Computed values

| compound | system | functional | remark | result |
|---|---|---|---|---|
| AlAs (space group F-43m) doped with 6.8×10²⁰ cm⁻³ Cd occupying 3.12% of the Al sublattice | neutral dopants on a regular lattice, r2SCAN cell of the dopant-free crystal, SOC off | HSE06 on r2SCAN geometries | this method missed its lab check | theoretical Δ(EC − EV) of the pristine host with the same density p of jellium-compensated holes 0.004 eV; optical effective mass of the undoped host with the same number of holes in a jellium background 0.529 m₀; unscreened plasma energy Ep of the host crystal with the same hole density compensated by jellium instead of dopant ions 1.33 eV |
| reaction 2 Zn(C2H5)2(g) + WO2Cl2(g) → W(s) + 2 Zn(C2H5)Cl(g) + C2H4(g) + 2 CO(g) + 3 H2(g) | - | RPBE//rev-vdW-DF2 | this method missed its lab check, putting depositions too far uphill | electronic energy of reaction 3.60 eV; Gibbs free energy change at 200 °C for gaseous reactants and products each at 1 bar -0.25 eV; Gibbs free energy change at 300 °C for gaseous reactants and products each at 1 bar -0.90 eV; Gibbs free energy change at 400 °C for gaseous reactants and products each at 1 bar -1.56 eV |